formula & symmetry & system & functional & result \\
\hline
TaWCo6 & P-6m2 & -2% uniaxial strain along [0001] & PBEsol & volume 11.2 Å^3/atom \\
MgZnSi$_2$As$_4$ & I$\bar{4}$ & -3.6% strain along [110], no Poisson relaxation & HSE06@PBE & computed smallest direct gap 1.707 eV \\
WVGe2Si2 & P4mm & - & PBEsol & heat of formation -0.29 eV atom⁻¹ \\
Nb$_5$P$_6$ & P6$_3$/mcm & (0001)-plane biaxial strain: +1.5%, cell clamped out of plane & PET-MAD-S 1.6 (machine-learned potential) & ΔE vs. the undeformed cell 6.042 meV/atom; average of the two in-plane principal stresses (tension taken as positive) 3.749 GPa \\